First-principles data

formula & space group & case & method & result \\
\hline
PtSnTe3S & P3m1, no. 156 & - & rVV10 & DOS within ~0.2 eV of E_F 0.518 states/eV per atom; arithmetic mean of the Voigt and Reuss shear moduli 12.11 GPa; isotropic Young's modulus in the Voigt–Reuss–Hill (VRH) scheme 33.58 GPa; C11 98.12 GPa; C12 47.59 GPa; C13 34.99 GPa \\
LaPt3 & Pm-3m, no. 221 & lattice fixed to that of LaSn3 & DFT-HSE06 & DOS within ~0.2 eV of E_F 0.350 states/eV per atom \\
RuPt & P4/mmm, no. 123 & +6.75% [100]/[001] shear strain & rSCAN & DOS within ~0.2 eV of E_F 1.376 states/eV per atom; mean Fermi velocity ⟨v_F⟩ 4.846 10⁵ m/s \\
MoNiGa & Imma & - & DFT-HSE06 & DOS within ~0.2 eV of E_F 0.359 states/eV per atom \\
CdZrAg & P63/mmc & - & BLYP & DOS within ~0.2 eV of E_F 0.526 states/eV per atom \\
ZrTiSi & Ima2, no. 46 & - & DFT-HSE06 & DOS within ~0.2 eV of E_F 0.355 states/eV per atom \\
BaMg & Cmcm, no. 63 & - & DFT-PBEsol & DOS within ~0.2 eV of E_F 1.045 states/eV per atom; mean Fermi velocity ⟨v_F⟩ 2.833 10⁵ m/s; direction-averaged Drude plasma frequency 2.266 eV; orientation-averaged ρλ product 32.52 10⁻¹⁶ Ω m² \\
Y2NS & R3m, no. 160 & - & AM05 & DOS within ~0.2 eV of E_F 0.447 states/eV per atom; mean Fermi velocity ⟨v_F⟩ 3.785 10⁵ m/s \\